First-principles data

monoclinic Fe<sub>2</sub>RuBr<sub>8</sub> in #12 was studied in DFT-HSE06, where its calculated lowest direct bandgap equals 1.51 eV.
monoclinic CuAgAu in #12 was studied in DFT-r2SCAN, where its minimum Cu–Cu interatomic distance equals 2.55 Å, its shortest Cu–Au distance equals 2.66 Å and its shortest Cu–Ag distance equals 2.73 Å.
Within DFT-r2SCAN, monoclinic LaMnGe<sub>2</sub> in #11 is found to have a La 5d PDOS at E<sub>F</sub> (states/eV/La atom) of 0.63, a La 4f PDOS at E<sub>F</sub> (states/eV/La atom) of 0.11, a Mn 3d PDOS at E<sub>F</sub> (states/eV/Mn atom) of 0.66, a Ge 4s PDOS at E<sub>F</sub> (states/eV/Ge atom) of 0.053 and a Ge 4p PDOS at E<sub>F</sub> (states/eV/Ge atom) of 0.24.
orthorhombic KAlP<sub>2</sub>S<sub>6</sub> in #43 was studied in r2SCAN+rVV10, where its electric field gradient V<sub>zz</sub> at K equals -1.27 ×10²¹ V/m², its EFG asymmetry (K) equals 0.75, its unsigned quadrupole coupling constant (QCC) of K equals 1.84 MHz, its highest-frequency K NQR line equals 1.01 MHz, its electric field gradient V<sub>zz</sub> at Al equals 0.99 ×10²¹ V/m² and its EFG asymmetry (Al) equals 0.45.
Within r2SCAN+rVV10 shifted to the HSE06 gap, C6H11Cl5OZr in P-1 is found to have a direct absorption onset at α = 1 μm⁻¹ of 4.86 eV, a calculated absorption threshold measured from the band-gap energy of 0.11 eV, a direct absorption onset at α = 10 μm⁻¹ of 5.05 eV, an α at 589 nm (direct transitions only) of 0.00 per μm and an ideal PCE at 0.5 μm absorber thickness (direct transitions only) of 0.0 %.
tetragonal MgHfPd<sub>6</sub> in #123 was studied in DFT-r2SCAN, where its mean atomic volume equals 15.5 Å^3/atom.
tetragonal Ca<sub>2</sub>RhPd<sub>3</sub>Sb<sub>4</sub> in #115 was studied in DFT-r2SCAN, where its DOS at the Fermi level equals 0.54 per eV per atom.
monoclinic Ba<sub>2</sub>Au<sub>6</sub>ZnSn in #12 was studied in DFT-r2SCAN, where its mean Ba Bader volume equals 28.4 Å³, its mean Au Bader volume equals 27.6 Å³, its mean Zn Bader volume equals 13.8 Å³ and its mean Sn Bader volume equals 22.7 Å³.